Simulation summary

1. Al2SbAs (P-4m2), Br on As's site, an ordered alloy: HSE06 shortest Br–Al bond length, q = +2 2.78 Å, Br dopant offset from the lattice site at q = +2 0.02 Å, shortest Br–Al bond length, q = +1 2.76 Å, Br dopant offset from the lattice site at q = +1 0.02 Å